Compound & Space group & Case & Functional & Remark & Result \\
\hline
tetragonal HfZrV2Ge2 & P4mm, tetragonal & - & HSE06 hybrid DFT & - & calculated band gap 0.00 eV \\
monoclinic Ta2NbCN2 & Pm, monoclinic & +4.5% shear strain between [100] and [010] & r2SCAN meta-GGA & - & lowest optical phonon at the zone centre (negative if imaginary) 129.6 cm⁻¹ \\
cubic MgPdF6 & Fm-3m, cubic & - & r2SCAN meta-GGA & - & formation energy -2.32 eV per atom \\
Heusler MnPd2Ge & Fm-3m, cubic & - & RPA@PBEsol & doubtful: it includes the strain energy of another functional's geometry & formation energy -0.44 eV per atom \\
monoclinic HfTiN2Br2 & P2/m, monoclinic & - & MGGAC & - & electron effective mass 1.29 electron masses \\
rhombohedral GeVTe3 & R-3, rhombohedral & - & HSE06 hybrid DFT & - & calculated band gap 0.79 eV \\
trigonal VZrS3Te & P3m1, trigonal & on the lattice of HfZrS3Te & HSE06+D3(BJ) & - & magnetic moment 0.27 μB per atom \\
tetragonal VRuNi2 & P4/mmm, tetragonal & - & SOGGA & - & elastic constant C13 196.0 GPa; elastic constant C33 405.6 GPa; elastic constant C44 187.5 GPa; Poisson's ratio (Hill average) 0.287; longitudinal speed of sound in a polycrystal 6.787 km/s; transverse speed of sound in a polycrystal 3.709 km/s \\